Simulation summary

crystal; system; theory; remark; result
amorphous HfO2 with 6.7 OH per nm²; "reaction C6H15OSi* + H2O → C6H16OSi + OH* at a full inhibitor layer of butyl(dimethylamino)dimethylsilane (bound by SiMe2(nBu)(NMe2) + H* → SiC6H15* + C2H7N; 2.5 per nm²), 1.19 nm² cell, gas at 10 Pa"; transition-state theory on HSE06-D3(BJ)//r²SCAN+rVV10; "r2SCAN+rVV10 missed its lab check on layers' densities and losses; crowded by its periodic images; one patch of a glass that a learned potential made; other bonds change too; the loss may only thin the layer"; "log₁₀ of the net reaction rate per surface site (s⁻¹) at 150 °C, side reactions ignored -1.9; log₁₀ of the net reaction rate per surface site (s⁻¹) at 250 °C, side reactions ignored 0.0; log₁₀ of the net reaction rate per surface site (s⁻¹) at 350 °C, side reactions ignored 1.2; log₁₀ of the net reaction rate per surface site (s⁻¹) at 450 °C, side reactions ignored 2.1"
bare W(110); "reaction [C4H9S]* + Mo(NMe2)4 → NMe2* + [C4H9S]Mo(NMe2)3 (Mo(NMe2)4 = tetrakis(dimethylamido)molybdenum) at a full inhibitor layer of butanethiol (bound by BuSH → C4H9S* + ½ H2; 6.1 per nm²), 1.48 nm² cell, gas at 10 Pa"; transition-state theory on optB88-vdW//r²SCAN+rVV10; "not checked against measurements; a structure isn't fully relaxed; an inhibitor lifts off the surface, over an unknown barrier; from a constrained structure, not a true saddle; its electronic state is in doubt; the final products' energy is unknown; with estimated vibrations"; "log₁₀ of the net reaction rate per surface site (s⁻¹) at 150 °C, side reactions ignored -94.5; log₁₀ of the net reaction rate per surface site (s⁻¹) at 250 °C, side reactions ignored -77.7; log₁₀ of the net reaction rate per surface site (s⁻¹) at 350 °C, side reactions ignored -66.2"
clean Ru(0001) surface; "reaction Ru(tmm)(CO)3 → Ru(tmm)(CO)2* + CO* (Ru(tmm)(CO)3 = tricarbonyl(trimethylenemethane)ruthenium) at a full inhibitor layer of p-toluidine (bound by toluidine → C7H8N* + ½ H2; 1.9 per nm²), supercell area 1.57 nm², p_gas = 10 Pa"; transition-state theory on optB88-vdW//r²SCAN+rVV10; "not checked against measurements; from a constrained structure, not a true saddle; the inhibitors move aside, over an unknown barrier; the top may be a constrained point on the way into the layer; with estimated vibrations"; "log₁₀ of the net reaction rate per surface site (s⁻¹) at 150 °C, side reactions ignored -6.3; log₁₀ of the net reaction rate per surface site (s⁻¹) at 250 °C, side reactions ignored -5.4; log₁₀ of the net reaction rate per surface site (s⁻¹) at 350 °C, side reactions ignored -4.8"
a-SiO₂ with an OH site density of 4.1 sites/nm²; "reaction O-[C6H15Si]* + Ru(EtCp)2 → O-Ru(EtCp)* + [C6H15Si]EtCp (Ru(EtCp)2 = bis(ethylcyclopentadienyl)ruthenium) at a full inhibitor layer of (tert-butyl)(dimethylamino)dimethylsilane (bound by SiMe2(tBu)(NMe2) + H* → SiC6H15* + C2H7N; 2.1 per nm²), less one molecule per cell,, supercell area 1.45 nm², p_gas = 10 Pa"; transition-state theory on r²SCAN+rVV10; "not checked against measurements; from a constrained structure, not a true saddle; one patch of a glass that a learned potential made; the final products' energy is unknown; the slab has a lower form; with estimated vibrations"; "log₁₀ of the net reaction rate per surface site (s⁻¹) at 150 °C, side reactions ignored -54.0; log₁₀ of the net reaction rate per surface site (s⁻¹) at 250 °C, side reactions ignored -44.4; log₁₀ of the net reaction rate per surface site (s⁻¹) at 350 °C, side reactions ignored -37.7"